- bare diamond(100), with symmetric dimers (2×1), recoil ejection of C from the surface, outward normal kick, outermost C site with 3 C-C bonds to the surface, 1.01 nm² surface cell at 0 K: r²SCAN mean length of its C-C bonds to the surface (before the kick) 1.47 Å